Formula	Symmetry	Method	Formation enthalpy [eV atom⁻¹]
MgCd3S2Se2	R3m	MACE-MPA-0 (machine-learned potential)	-0.7
Ba2RuH6	Fm-3m	DFT-r2SCAN	-0.7